r²SCAN gives LaBi2O4I [#123] a net magnetic moment of 0.00 μB/atom.
r²SCAN predicts that FeNi3H [#221] has a spin polarisation of the current of 69 %, a lowest plasma frequency of any direction of 3.90 eV, a highest plasma frequency of any direction of 3.90 eV, a resistivity times mean free path of 19.6 10⁻¹⁶ Ω m², a resistivity times mean free path, along the best axis of 19.6 10⁻¹⁶ Ω m² and a resistivity times mean free path, along the worst axis of 19.6 10⁻¹⁶ Ω m².
r²SCAN gives LiSrSb [#194] an electronic permittivity of 8.43.
HSE06+D3 gives ordered TeI0.5Cl0.5 [#12] a volume of 31.4 Å³/atom.